First-principles data

crystal	space group	system	method	remark	result
BiNS2F6	Cmmm	shear strain of +0.75% between the [100] and [010] directions	HSE06+D3	-	calculated band-gap energy 3.06 eV
Ti2WP2	P4/mbm	-	DFT-HSE06	-	lowest optical phonon frequency at Γ (imaginary shown as negative) 129.3 1/cm
VCdBr4	C2/m	parallel magnetic moments	PBEsol+SOC	-	maximum local spin moment 2.598 μ_B; maximum magnitude of the site-projected orbital moment 0.017 μ_B
BaMg2LaFe	P4/mmm	(001) plane strained biaxially by -1%	DFT-r2SCAN	-	a 5.339 Å; lattice parameter c 4.901 Å; calculated density 4.526 g/cm3; mean nearest-neighbour (NN) spacing 2.773 Å; minimum distance from Fe to its nearest neighbors 2.450 Å; distance from iron to the furthest atom in its first coordination sphere 2.669 Å
Si4CSn3	Cm	-	BEEF-vdW	-	volume 22.5 Å³ per atom
KRb3Li4Te4	Amm2	-	evGW0@r²SCAN	-	calculated band-gap energy 3.86 eV
SrMg2Ir4Si4	I-42m	at 7.5 GPa	DFT-r2SCAN	-	relative change in volume ΔV/V0 -4.470 %
InGa4P3Bi2	R3m	-	TM	doubtful: it includes the strain energy of another functional's geometry	E_form -0.03 eV per atom
Ta4CoNi	Cccm	-	MS-B86bl	doubtful: it includes the strain energy of another functional's geometry	E_form -0.25 eV per atom
C6H2B2Cl2Se4	P-1	-	rVV10	-	E_form -0.11 eV per atom
HfNF	R-3m	-	SevenNet-0 (machine-learned potential)	-	volume 11.6 Å³ per atom
CO	F-43m	-	MACE-MPA-0 (machine-learned potential)	doubtful: it includes the strain energy of another functional's geometry	E_form 2.11 eV per atom
CsMg2Ca2As3	Pmmm	-	DFT-PBEsol	-	hole conductivity effective mass (directional harmonic mean) 0.748 m0
NbMn4Mo5	P4/mmm	-	DFT-PBEsol	-	magnetic moment per atom 0.38 Bohr magnetons per atom
KNaZnCdBiSb	P3m1	-	DFT-HSE06	doubtful: it includes the strain energy of another functional's geometry	E_form -0.35 eV per atom
Mo2S2SeTe	-	freestanding sheet	WC+SOC	doubtful	ionization potential 5.63 eV